Within AM05, the (110) surface of Sc3RuAg2 in #123 (9.2 Å film) is found to have an average DOS within approximately ±0.2 eV of the Fermi level of 0.889 states/eV per atom.
Within EV93, the (0001) surface of ScAl2Si2 in P-3m1 (6.2 Å film) is found to have an average DOS within approximately ±0.2 eV of the Fermi level of 0.503 states/eV per atom.
The (11-20) surface of La2YSc in #160 (3.5 Å film) was studied in BLYP, where its average DOS within approximately ±0.2 eV of the Fermi level equals 2.569 states/eV per atom.
WPtCu in #129 was studied in r2SCAN meta-GGA, where its average DOS within approximately ±0.2 eV of the Fermi level equals 0.410 states/eV per atom.
A (0001) film of Fe2Co3 (about 10 Å thick ({111} on the underlying cubic axes), with Ru for the outermost Fe) was studied in BEEF-vdW, where its average DOS within approximately ±0.2 eV of the Fermi level equals 1.465 states/eV per atom, its spin polarization near the Fermi level equals -24.28 % and its largest local spin magnetic moment μ_spin equals 1.617 μ_B.
Within GGA-PBEsol, the (11-20) surface of MgLaPt4Al2 in #166 (8.6 Å film) is found to have an average DOS within approximately ±0.2 eV of the Fermi level of 0.447 states/eV per atom.
The (010) surface of AuAsTe in #8 (4.0 Å film) was studied in HSE03+SOC, where its average DOS within approximately ±0.2 eV of the Fermi level equals 0.367 states/eV per atom.
In3Se4 in #12 was studied in DFT-LDA, where its average DOS within approximately ±0.2 eV of the Fermi level equals 0.213 states/eV per atom.
Within GGA-PBEsol, the (110) surface of LaGa4Al in #63 (12.9 Å film) (remark: doubtful) is found to have an average DOS within approximately ±0.2 eV of the Fermi level of 0.381 states/eV per atom.
The (110) surface of Ca2LaIr in #62 (8.9 Å film) was studied in SCAN+rVV10, where its average DOS within approximately ±0.2 eV of the Fermi level equals 0.753 states/eV per atom.
Within GGA-PBEsol, the (110) surface of LaTa2Ru3 in P4/mmm (6.6 Å film) is found to have an average DOS within approximately ±0.2 eV of the Fermi level of 1.151 states/eV per atom.
A (100) slab of Pd7Cu5 (about 7 Å thick ({10-10} on the underlying hexagonal axes), with Li for the outermost Cu) was studied in GGA-PBEsol, where its average DOS within approximately ±0.2 eV of the Fermi level equals 1.388 states/eV per atom.
Within r2SCAN meta-GGA, the (11-20) surface of ordered Hf0.5Zr0.5Sb0.5As0.5 in #164 (9.7 Å film) is found to have an average DOS within approximately ±0.2 eV of the Fermi level of 0.449 states/eV per atom.
The (11-20) surface of ordered Hf2CSi0.5Ge0.5 in #187 (6.5 Å film) was studied in r2SCAN+D3(BJ) (remark: doubtful: this method may have relaxed the cell to another structure than the given one), where its average DOS within approximately ±0.2 eV of the Fermi level equals 0.511 states/eV per atom.
Within HSE12s, the (001) surface of Ti5Ir6Zn in Immm (6.2 Å film) is found to have an average DOS within approximately ±0.2 eV of the Fermi level of 0.756 states/eV per atom.
Within r2SCAN+rVV10+SOC, the (010) surface of ZrTa2C3 in #15 (4.8 Å film) is found to have an average DOS within approximately ±0.2 eV of the Fermi level of 0.496 states/eV per atom.
The (100) surface of NdPt in #63 (5.8 Å film) was studied in GGA-PBEsol, where its average DOS within approximately ±0.2 eV of the Fermi level equals 2.932 states/eV per atom, its spin polarization near the Fermi level equals 79.50 % and its largest local spin magnetic moment μ_spin equals 3.331 μ_B.
The (100) surface of BaMgIn3 in I-4m2 (7.2 Å film) was studied in GGA-PBEsol, where its average DOS within approximately ±0.2 eV of the Fermi level equals 0.826 states/eV per atom.
The (110) surface of AgSnBi in #107 (11.9 Å film) was studied in OFR2, where its average DOS within approximately ±0.2 eV of the Fermi level equals 0.391 states/eV per atom.
Within HSE12s, the (101) surface of CoCuSn4 in #123 (7.2 Å film) is found to have an average DOS within approximately ±0.2 eV of the Fermi level of 0.325 states/eV per atom.
Ba2RhNi2 in #166 was studied in TM, where its average DOS within approximately ±0.2 eV of the Fermi level equals 0.784 states/eV per atom.
Sr3Mg2Au3Sn in #38 was studied in HSE03 (remark: doubtful), where its average DOS within approximately ±0.2 eV of the Fermi level equals 0.519 states/eV per atom.
Co2Ni3Al2 in #12 was studied in r2SCAN meta-GGA, where its average DOS within approximately ±0.2 eV of the Fermi level equals 0.640 states/eV per atom, its spin polarization near the Fermi level equals -44.48 % and its largest local spin magnetic moment μ_spin equals 1.750 μ_B.
Cu3Al in P63/mmc was studied in vdW-DF-C09, where its average DOS within approximately ±0.2 eV of the Fermi level equals 0.306 states/eV per atom.